Formula; Space group; Case; Functional; Result
FeB-type TiSi; Pnma; -1.5% uniaxial strain along [100]; GGA-PBEsol; "longest Si–X distance (X = first-shell neighbor) 2.721 angstrom; mean transverse strain ε_trans 0.408 %"
orthorhombic PtSi; Pnma; at 12 GPa; GGA-PBEsol; "longest Si–X distance (X = first-shell neighbor) 2.782 angstrom; ΔV/V0 -5.198 %"
monoclinic ordered Sn₀.₅₆₂₅Si₀.₄₃₇₅; Cm; +3.6% (001) biaxial strain; GGA-PBEsol; "longest Si–X distance (X = first-shell neighbor) 2.688 angstrom; strain along the (001) plane normal -3.426 %"
monoclinic ordered Sn₀.₂₅Ge₀.₅Si₀.₂₅O₂; P2/m; -1% (001) biaxial strain; GGA-PBEsol; "longest Si–X distance (X = first-shell neighbor) 1.840 angstrom; strain along the (001) plane normal 1.133 %"
monoclinic ordered TiTa₀.₅Nb₀.₅Si₄; Cm; +0.5% uniaxial strain parallel to [001]; GGA-PBEsol; "longest Si–X distance (X = first-shell neighbor) 2.782 angstrom; mean transverse strain ε_trans -0.105 %"
Rb4Si2GeCS2; Cm; +2.4% uniaxial strain along [100]; GGA-PBE; "longest Si–X distance (X = first-shell neighbor) 1.816 angstrom; mean transverse strain ε_trans -0.428 %"
GeSiCSn; Pmn21; -; GGA-PBEsol; longest Si–X distance (X = first-shell neighbor) 1.877 angstrom
monoclinic ordered Hf₀.₂₅Ti₀.₇₅Ge₀.₅Si₁.₅; P2; -0.75% (001) biaxial strain; GGA-PBE; "longest Si–X distance (X = first-shell neighbor) 3.330 angstrom; strain along the (001) plane normal 0.242 %"
Si3C2; Imm2; -; GGA-PBE; longest Si–X distance (X = first-shell neighbor) 2.973 angstrom
orthorhombic GeSi₂O₆; C222; -1.6% uniaxial strain parallel to [100]; GGA-PBE; "longest Si–X distance (X = first-shell neighbor) 1.627 angstrom; mean transverse strain ε_trans 0.558 %"
monoclinic PdNi₃Si₄; Pm; +1% uniaxial strain parallel to [001]; GGA-PBEsol; "longest Si–X distance (X = first-shell neighbor) 2.745 angstrom; mean transverse strain ε_trans -0.340 %"
orthorhombic LaPtInSi₂; Pmm2; -1% uniaxial strain parallel to [100]; GGA-PBE; "longest Si–X distance (X = first-shell neighbor) 2.751 angstrom; mean transverse strain ε_trans 0.362 %"
monoclinic Mg₄HfSiO₈; C2/m; 16 GPa; r²SCAN; "longest Si–X distance (X = first-shell neighbor) 1.841 angstrom; ΔV/V0 -7.944 %"
orthorhombic ordered TaW₀.₅Mo₀.₅Si₄; Cmm2; -1% (100) biaxial strain; GGA-PBE; "longest Si–X distance (X = first-shell neighbor) 2.674 angstrom; strain along the (100) plane normal 0.312 %"
monoclinic ordered Ge₀.₂₅Si₀.₇₅; P2/m; +0.5% uniaxial strain parallel to [100]; GGA-PBE; "longest Si–X distance (X = first-shell neighbor) 2.447 angstrom; mean transverse strain ε_trans -0.067 %"
SnSiO4; Cc; -1.5% uniaxial strain along [100]; GGA-PBE; "longest Si–X distance (X = first-shell neighbor) 1.639 angstrom; mean transverse strain ε_trans 0.789 %"
W2GeSi3; Cmmm; at 2.5 GPa; GGA-PBEsol; "longest Si–X distance (X = first-shell neighbor) 2.665 angstrom; ΔV/V0 -1.096 %"
Ge3Si3N8; C2; -1.2% uniaxial strain along [001]; LDA; "longest Si–X distance (X = first-shell neighbor) 1.753 angstrom; mean transverse strain ε_trans 0.424 %"
Ge3Si5; Cmm2; +1.6% uniaxial strain along [010]; r²SCAN; "longest Si–X distance (X = first-shell neighbor) 2.413 angstrom; mean transverse strain ε_trans -0.309 %"
monoclinic ordered Sn₀.₂₅Ge₀.₅Si₀.₂₅; Cm; -3% uniaxial strain parallel to [100]; GGA-PBE; "longest Si–X distance (X = first-shell neighbor) 2.637 angstrom; mean transverse strain ε_trans 0.609 %"
monoclinic ordered Sn₀.₂₅Si₁.₂₅Ge₀.₅C; Cm; +0.75% (010) biaxial strain; r²SCAN; "longest Si–X distance (X = first-shell neighbor) 2.280 angstrom; strain along the (010) plane normal -0.405 %"
orthorhombic TiPtSi₂; Pmn2₁; +1% (001) biaxial strain; GGA-PBE; "longest Si–X distance (X = first-shell neighbor) 2.679 angstrom; strain along the (001) plane normal -0.830 %"
monoclinic ordered Ge₀.₈Si₀.₂; C2/m; -0.8% (100) biaxial strain; GGA-PBE; "longest Si–X distance (X = first-shell neighbor) 2.437 angstrom; strain along the (100) plane normal 0.369 %"
monoclinic ZnSiSe₃; Cm; 2 GPa; rVV10; "longest Si–X distance (X = first-shell neighbor) 2.527 angstrom; ΔV/V0 -6.533 %"
RhSi; P21/c; -2.4% uniaxial strain along [001]; GGA-PBE; "longest Si–X distance (X = first-shell neighbor) 2.832 angstrom; mean transverse strain ε_trans 0.493 %"
GeSiO4; P21/c; -2.4% biaxial strain in the (010) plane; GGA-PBE; "longest Si–X distance (X = first-shell neighbor) 1.873 angstrom; strain along the (010) plane normal 2.434 %"
orthorhombic Ni₂Si; -; +1.5% (001) biaxial strain; GGA-PBEsol; "longest Si–X distance (X = first-shell neighbor) 2.722 angstrom; strain along the (001) plane normal -1.299 %"
TiNiSi4; F222; at 20 GPa; GGA-PBEsol; "longest Si–X distance (X = first-shell neighbor) 2.571 angstrom; ΔV/V0 -10.27 %"
monoclinic ordered W₀.₇₅Mo₀.₂₅Si₂; C2/m; -3% (010) biaxial strain; GGA-PBEsol; "longest Si–X distance (X = first-shell neighbor) 2.619 angstrom; strain along the (010) plane normal 1.040 %"
MnP-type NiSi; Pnma; +2.4% biaxial strain in the (100) plane; GGA-PBE; "longest Si–X distance (X = first-shell neighbor) 2.708 angstrom; strain along the (100) plane normal -1.704 %"
orthorhombic Li₂BeSiO₄; C222₁; -0.5% (001) biaxial strain; GGA-PBEsol; "longest Si–X distance (X = first-shell neighbor) 1.648 angstrom; strain along the (001) plane normal 0.414 %"
C54-TiSi₂; -; 9 GPa; r²SCAN; "longest Si–X distance (X = first-shell neighbor) 2.735 angstrom; ΔV/V0 -5.315 %"